Calculated properties

We ran HSE on TlAlO2 in I-42d and found that its calculated E_gap is 3.66 eV. We ran r²SCAN on ReRh2Pt in P4/mmm and found that its calculated E_gap is 0.00 eV.